{"formula": "orthorhombic Na2CdRhF8", "sg": "Cmmm", "xc": "r2SCAN shifted to the HSE06 gap", "refractive index n along [100] at λ = 589 nm": 1.64, "n_b(589 nm)": 1.55, "n_c(589 nm)": 1.59}